{"formula": "adsorbate-free Ru(0001) against model SiOCH (methylated a-SiO2, 2.8 Si-bound CH3 and 1.4 OH per square nanometre)", "case": "initial uptake of (2,4-dimethylpentadienyl)(ethylcyclopentadienyl)ruthenium after the inhibitor butylphosphonic acid (100 Pa; a layer with a one-molecule gap in each cell wherever it stays, which leaves SiOCH with none), precursor partial pressure 10 Pa", "xc": "transition-state theory on rev-vdW-DF2//r2SCAN+rVV10 (no better than guessing on published processes)", "remark": "this method missed its lab check on sticking probabilities; first steps on ideal surfaces, not a film's selectivity; one patch of a glass that a learned potential made; the limits are for a further step that takes 1 s or no time; the slab may have a lower form; this approach missed its lab check on selectivity; uptake on Ru(0001) is rough; uptake on SiOCH may be too low", "log10 uptake-rate ratio, Ru(0001) over SiOCH, at 150 °C (lower bound)": -25.5, "upper bound on log10 of the uptake-rate ratio, Ru(0001) to SiOCH, at 150 °C": -24.1}